Calculated properties

Within HSE06, W on Hf's site in monoclinic HfO2 (P21/c) (charge -2, spin 1, about C1 symmetry, nucleus: W with 6 O at 2.03 to 2.36 Å, part of the defect and with the most spin) (remark: transition-metal guests' couplings missed their lab check; this charge is never the stable one; much of the isotropic part may be the PAW potential's error; the PAW potential made test molecules' isotropic parts too large; the orbital term is left out, and may be large; the isotropic part lacks core polarization; in a test radical the isotropic part was over 25% off the all-electron value) is found to have an A_iso(¹⁸³W) of -156 MHz.